Within DSH, lead cadmium sulfide (PbCd3S4) in I-42m, #121 is found to have a computed band gap of 2.67 eV. intermetallic VNi2 in I4/mmm, #139 was studied in HSE, where its computed band gap equals 0.00 eV. Within HSE12s, ordered VS1.5Te0.5 in P3m1, #156 is found to have a computed band gap of 0.00 eV. Within rVV10, Cr4Ru in I4/m (+2% biaxial strain in the (001) plane) is found to have a computed band gap of 0.00 eV.